According to r²SCAN+rVV10, from the Fermi surface, NbS2 [C2/m] has an average unscreened plasma frequency of 2.33 eV.
According to r²SCAN+rVV10, from the Fermi surface, Sn2Pb2O7 [Fd-3m] has an average unscreened plasma frequency of 0.35 eV.